First-principles data

formula & symmetry & theory & density of states at the Fermi level [per eV per atom] \\
\hline
CoUSe3 & Pnma, #62 & r²SCAN & 0.28 \\
V3Au2 & I4/mmm, #139 & r²SCAN & 0.68 \\
Sr2IrCuC & P4/mmm, #123 & r²SCAN & 0.35 \\
LaYAl & P-6m2 & r²SCAN & 0.95 \\
Ca2Pt3Al4Si & P-4m2 & r²SCAN & 0.42 \\
Ti4ZnSi7 & I-4m2, #119 & r²SCAN & 0.37 \\
La3Te2S & P-3m1 & r²SCAN+rVV10 & 0.66 \\
Nb3SiB & Cmcm, #63 & r²SCAN & 0.31 \\
Ca3Mg2 & P4/mbm, #127 & r²SCAN & 0.93 \\
YPt6Ga4 & P-6m2, #187 & r²SCAN & 0.43 \\
CaAgAl4 & Cmcm, #63 & r²SCAN & 0.22 \\
Sc4ZrIn3 & I4/mmm, #139 & r²SCAN & 0.84 \\